Simulation summary

According to r²SCAN, ScInAl2N4 (C2/m) has a calculated band gap of 2.39 eV. At the GGA-PBEsol level, Pt3Pd3Ag3CdIn2 (Cmm2) shows a calculated band gap of 0.00 eV. According to DD-r²SCANH, tetragonal AgInMg₂Se₄ (I-42m, #121) (-0.75% (100) biaxial strain) has a calculated band gap of 2.69 eV. According to rMGGAC, rhombohedral ordered Al₀.₅Ga₀.₅N (R3m, #160) (-0.8% (0001) biaxial strain) has a calculated band gap of 3.41 eV.